Calculated properties

At the r2SCAN+rVV10 on r2SCAN geometries level, an Cu atom dissolved interstitially in amorphous Si4O5N2 (averaged over the lowest-energy site in each cell) (remark: not checked against measurements; a learned potential made the glass; inside a band) shows an E(2+/+) - E_VBM of -0.28 eV. At the r2SCAN with HSE06 band edges level, Ru replacing Zr (RuZr) in zirconium oxide [Pca21] (remark: less sure for a partly filled d or f shell; the host's gap may be too narrow) shows an E(−/2−) - E_VBM of 3.76 eV, an E_CBM - E(−/2−) of 1.74 eV, an E(2−/4−) - E_VBM of 4.41 eV and an E_CBM - E(2−/4−) of 1.09 eV. According to r2SCAN+rVV10 with HSE06 band edges, interstitial Ru in alpha-GeTe [R3m] (remark: a lower state may be missing; spin-orbit coupling matters here, and is left out; less sure for a partly filled d or f shell; a charge may not be stable; this method missed its lab check) has an E(0/−) - E_VBM of 0.40 eV, an E_CBM - E(0/−) of 0.32 eV, an E(−/2−) - E_VBM of 0.50 eV and an E_CBM - E(−/2−) of 0.22 eV. At the DD-r2SCAN level, Cr replacing Si (CrSi) in 4H-carborundum (minimum-energy configuration at every charge state) (remark: its two charges lie on unlike sites or axes; not checked against measurements) shows an E(+/0) - E_VBM of 0.13 eV, a linear pressure coefficient of ε(+1/0) − E_VBM of 11 meV/GPa and a linear pressure coefficient of E_CBM − ε(+1/0) of -8 meV/GPa. In experiments on SiC (4H, P63mc), the defect level below the conduction band is 0.15 eV (for Cr, donor). According to HSE06 + a hydrogenic model with r2SCAN's band mass, Er replacing Zn (ErZn) in IGZO [R3m] (remark: the host's gap may be too narrow; this method missed its lab check; 4f levels left out) has an E(+/0) - E_VBM of 3.01 eV and an E_CBM - E(+/0) of 0.03 eV. According to HSE, a pair made of O replacing N and Ga replacing Al (ON–GaAl) in 2H-aluminium nitride (minimum-energy configuration at every charge state) (remark: not checked against measurements) has an E(+/−) - E_VBM of 4.56 eV, a linear pressure coefficient of ε(+1/-1) − E_VBM of 16 meV/GPa and a linear pressure coefficient of E_CBM − ε(+1/-1) of 27 meV/GPa. According to r2SCAN+rVV10, P on In's site in free-standing monolayer InSe (remark: such values missed their lab check) has an E(2+/+) - E_VBM of 0.14 eV, an E_CBM - E(2+/+) of 1.93 eV, an absolute (+2/+1) transition level (vacuum level = 0) of -6.13 eV, an E(+/0) - E_VBM of 0.42 eV, an E_CBM - E(+/0) of 1.65 eV and an absolute (+1/0) transition level (vacuum level = 0) of -5.85 eV. According to DD-r2SCAN, a substitutional Fe impurity (FeSi) in diamond cubic elemental silicon (minimum-energy configuration at every charge state) (remark: the spin is unsure) has an E(0/−) - E_VBM of 0.44 eV, a linear pressure coefficient of ε(0/-1) − E_VBM of 6 meV/GPa and a linear pressure coefficient of E_CBM − ε(0/-1) of -23 meV/GPa.